Within HSE06 (relaxed in HSE06) + transition-state theory with r²SCAN prefactors, interstitial H in amorphous In-Ga-Sn-Zn oxide (In:Ga:Sn:Zn = 2:1:1:2) (mean over samples) (remark: a learned potential made the glass; the activation energy is too high, to judge by measurements on In-Ga-Zn oxides) is found to have an E_a of defect diffusion in charge state +1, 100–400 °C of 1.30 eV.
an O vacancy in amorphous Ga-Zn oxide (Ga:Zn = 5:1) (174-atom sample no. 4) was studied in HSE06 (relaxed in HSE06) + transition-state theory with r²SCAN prefactors (remark: a learned potential made the glass; not checked against measurements; corrected for the glass's own relaxation), where its E_a of defect diffusion in charge state +2, 100–400 °C equals 1.63 eV and its log10 D_0 (cm²/s), q = +2, 100–400 °C equals -1.7.
Within HSE06 + transition-state theory with r²SCAN prefactors, H interstitial in amorphous In-Ga-Zn-O (In:Ga:Zn = 2:1:1) (sample #3, 171 atoms) (remark: a learned potential made the glass; the activation energy is too high, to judge by measurements) is found to have an E_a of defect diffusion in charge state +1, 100–400 °C of 1.27 eV and a log10 D_0 (cm²/s), q = +1, 100–400 °C of -0.7.